First-principles data

Compound & Symmetry & System & Theory & Surface formation energy [J/m^2] \\
\hline
intermetallic Au2AgZn4 & R-3m & (0001) slab, film thickness 13.8 Å & r2SCAN & 0.9 \\